DFT results

Formula  Symmetry  Method  Result
La2Sn5  Cmmm  r2SCAN meta-GGA  unscreened plasma frequency 3.37 eV; Fermi-surface rms average of v_F 5.81 ×10⁵ m/s; product of electrical resistivity ρ and carrier mean free path λ 27.5 ×10⁻¹⁶ Ω m²; smallest principal plasma frequency 2.44 eV; max. plasma freq. 3.85 eV; figure of merit ρλ along the optimal transport axis 22.2 ×10⁻¹⁶ Ω m²
Nb3Mo13  Pm-3m  r2SCAN meta-GGA  unscreened plasma frequency 6.79 eV; Fermi-surface rms average of v_F 7.75 ×10⁵ m/s; product of electrical resistivity ρ and carrier mean free path λ 9.04 ×10⁻¹⁶ Ω m²
Ca2Rh3GaSi4  P-4m2, no. 115  r2SCAN meta-GGA  unscreened plasma frequency 4.69 eV; Fermi-surface rms average of v_F 5.29 ×10⁵ m/s; product of electrical resistivity ρ and carrier mean free path λ 12.4 ×10⁻¹⁶ Ω m²; smallest principal plasma frequency 2.85 eV; max. plasma freq. 5.38 eV; figure of merit ρλ along the optimal transport axis 9.49 ×10⁻¹⁶ Ω m²
B2 TmMg  -  r2SCAN meta-GGA  unscreened plasma frequency 4.66 eV; Fermi-surface rms average of v_F 4.47 ×10⁵ m/s; product of electrical resistivity ρ and carrier mean free path λ 11.3 ×10⁻¹⁶ Ω m²
Pd6Cu2Si  P4_2/mnm, no. 136  r2SCAN meta-GGA  unscreened plasma frequency 4.26 eV; Fermi-surface rms average of v_F 5.82 ×10⁵ m/s; product of electrical resistivity ρ and carrier mean free path λ 16.7 ×10⁻¹⁶ Ω m²; smallest principal plasma frequency 3.53 eV; max. plasma freq. 4.58 eV; figure of merit ρλ along the optimal transport axis 15.1 ×10⁻¹⁶ Ω m²
YSc3Hf  Pmma  r2SCAN meta-GGA  unscreened plasma frequency 2.57 eV; Fermi-surface rms average of v_F 2.26 ×10⁵ m/s; product of electrical resistivity ρ and carrier mean free path λ 17.8 ×10⁻¹⁶ Ω m²; smallest principal plasma frequency 1.07 eV; max. plasma freq. 3.55 eV; figure of merit ρλ along the optimal transport axis 9.78 ×10⁻¹⁶ Ω m²
Pd4CuAu  P4/mmm  r2SCAN meta-GGA  unscreened plasma frequency 5.66 eV; Fermi-surface rms average of v_F 3.99 ×10⁵ m/s; product of electrical resistivity ρ and carrier mean free path λ 7.92 ×10⁻¹⁶ Ω m²; smallest principal plasma frequency 5.10 eV; max. plasma freq. 5.92 eV; figure of merit ρλ along the optimal transport axis 7.12 ×10⁻¹⁶ Ω m²
In2GaSe4  I-42m  r2SCAN+rVV10  unscreened plasma frequency 3.11 eV; Fermi-surface rms average of v_F 5.82 ×10⁵ m/s; product of electrical resistivity ρ and carrier mean free path λ 31.3 ×10⁻¹⁶ Ω m²; smallest principal plasma frequency 2.07 eV; max. plasma freq. 3.51 eV; figure of merit ρλ along the optimal transport axis 26.0 ×10⁻¹⁶ Ω m²
CaZrP  P4/nmm, no. 129  r2SCAN meta-GGA  unscreened plasma frequency 3.03 eV; Fermi-surface rms average of v_F 5.61 ×10⁵ m/s; product of electrical resistivity ρ and carrier mean free path λ 30.4 ×10⁻¹⁶ Ω m²; smallest principal plasma frequency 0.76 eV; max. plasma freq. 3.67 eV; figure of merit ρλ along the optimal transport axis 20.8 ×10⁻¹⁶ Ω m²
Ca2NiZn2  Ibam, no. 72  r2SCAN meta-GGA  unscreened plasma frequency 2.28 eV; Fermi-surface rms average of v_F 3.45 ×10⁵ m/s; product of electrical resistivity ρ and carrier mean free path λ 35.0 ×10⁻¹⁶ Ω m²; smallest principal plasma frequency 1.89 eV; max. plasma freq. 2.89 eV; figure of merit ρλ along the optimal transport axis 22.7 ×10⁻¹⁶ Ω m²
CaLa3Al8  R3m, no. 160  r2SCAN meta-GGA  unscreened plasma frequency 3.10 eV; Fermi-surface rms average of v_F 3.45 ×10⁵ m/s; product of electrical resistivity ρ and carrier mean free path λ 19.3 ×10⁻¹⁶ Ω m²; smallest principal plasma frequency 2.99 eV; max. plasma freq. 3.15 eV; figure of merit ρλ along the optimal transport axis 18.2 ×10⁻¹⁶ Ω m²
Sc5TiNi6  Immm, no. 71  r2SCAN meta-GGA  unscreened plasma frequency 4.97 eV; Fermi-surface rms average of v_F 4.47 ×10⁵ m/s; product of electrical resistivity ρ and carrier mean free path λ 9.37 ×10⁻¹⁶ Ω m²; smallest principal plasma frequency 4.41 eV; max. plasma freq. 5.35 eV; figure of merit ρλ along the optimal transport axis 8.15 ×10⁻¹⁶ Ω m²
Ca8Rh2In  C2, no. 5  r2SCAN meta-GGA  unscreened plasma frequency 2.21 eV; Fermi-surface rms average of v_F 2.97 ×10⁵ m/s; product of electrical resistivity ρ and carrier mean free path λ 32.4 ×10⁻¹⁶ Ω m²; smallest principal plasma frequency 1.80 eV; max. plasma freq. 2.60 eV; figure of merit ρλ along the optimal transport axis 25.5 ×10⁻¹⁶ Ω m²
Y7Hf  Fm-3m, no. 225  r2SCAN meta-GGA  unscreened plasma frequency 1.91 eV; Fermi-surface rms average of v_F 1.84 ×10⁵ m/s; product of electrical resistivity ρ and carrier mean free path λ 27.3 ×10⁻¹⁶ Ω m²
Ni6GeAs  P4/mmm, no. 123  r2SCAN meta-GGA  unscreened plasma frequency 3.04 eV; Fermi-surface rms average of v_F 2.65 ×10⁵ m/s; product of electrical resistivity ρ and carrier mean free path λ 15.8 ×10⁻¹⁶ Ω m²; smallest principal plasma frequency 2.73 eV; max. plasma freq. 3.18 eV; figure of merit ρλ along the optimal transport axis 14.2 ×10⁻¹⁶ Ω m²
MgNi4Al3  R-3m, no. 166  r2SCAN meta-GGA  unscreened plasma frequency 6.44 eV; Fermi-surface rms average of v_F 6.58 ×10⁵ m/s; product of electrical resistivity ρ and carrier mean free path λ 8.20 ×10⁻¹⁶ Ω m²; smallest principal plasma frequency 6.01 eV; max. plasma freq. 6.64 eV; figure of merit ρλ along the optimal transport axis 7.69 ×10⁻¹⁶ Ω m²